Calculated properties

r2SCAN predicts that an O atom (bonded to 3 In and 1 Zn; 3.21 Å from the defect) at interstitial H (charge -1; as a hydroxyl; nearest metals Ga at 2.4 Å, Zn at 2.5 Å, Zn at 2.6 Å, In at 2.7 Å and In at 2.8 Å) in amorphous InGaZnO4 quenched at 3 K/ps (remark: such values missed their lab check; a learned potential made the glass; metals trap two of the electrons, and in HSE06 such forms are almost never as stable as charge +1; includes a lasting rearrangement of the glass) has a ¹⁷O quadrupolar coupling constant C_Q of 1.66 MHz and a quadrupole asymmetry parameter η of 0.68.